Calculated properties

r²SCAN predicts that Ti3Si2N6 [R-3m] has a mass density of 4.24 g/cc, a formation energy ΔEcp relative to the most competing phases of 91 meV per atom, an atomization energy per atom of 6.27 eV atom⁻¹ and a density of states at the Fermi energy of 0.23 per eV per atom.
r²SCAN predicts that CrSi6Ti2 [C222, #21] has a formation enthalpy of -0.4 eV atom⁻¹.
r²SCAN gives MgS10Sc8Si [P-1, #2] an atomic volume of 20 Å^3/atom.
HSE06 gives AlCuLi2S5Si [P1, #1] an atomic volume of 19 Å^3/atom.
HSE06 predicts that Mg7O9Ti [I4/mcm, #140] has a formation enthalpy of -2.9 eV atom⁻¹.
r2SCAN+rVV10 predicts that molybdenum oxytetrafluoride [I4, #79] has a hole self-trapping energy of 1.26 eV, an ε_STH − ε_VBM of 3.20 eV and a hole polaron hopping barrier of 0.37 eV.
LDA gives a C interstitial defect in Al7Hf6Pd16 [Fm-3m, #225] an Eb of one added C atom of 1.59 eV, a volume occupied by a single inserted C atom of -0.3 Å3 and a change in total cell magnetisation on addition of one carbon atom of 0.00 Bohr magnetons.
r²SCAN gives Hf2N2Te [C2/c, #15] a mass density of 9.07 g/cc, a formation energy ΔEcp relative to the most competing phases of -44 meV per atom and an atomization energy per atom of 6.57 eV atom⁻¹.
RPBE gives a FeB-type hafnium monosilicide(210) slab an E_ads(O) from RPBE of -1.31 eV.
r2SCAN+rVV10 predicts that S7Ti3 [P-3, #147] has a formation enthalpy of -1.2 eV atom⁻¹.
r²SCAN predicts that AsORuTb [P4/nmm, #129] has a G of 53 GPa and a modulus of elasticity in tension of 138 GPa.
HSE06+D3 predicts that SiS2-type beryllium bromide has a calculated minimum direct band gap of 6.66 eV, a mass density of 3.62 g/cc and a formation energy ΔEcp relative to the most competing phases of -1089 meV per atom. When it is measured, the density is 3.465 g/cm³ (orthorhombic, 298 K).
r2SCAN+rVV10 predicts that the (001) surface of Na2YBiTe4 [P2/m] has a γ_surf of 0.4 J m-2.
SCAN gives Nb2Mn4Si5 [Ibam] an atomic volume of 13 Å^3/atom.
r²SCAN gives Ba8Mo8O33 [P1, #1] a clamped-ion permittivity ε∞ computed with the r2SCAN functional of 3.39.
r²SCAN gives GeO3Tl2 [P6_3/m, #176] an atomic volume of 22 Å^3/atom.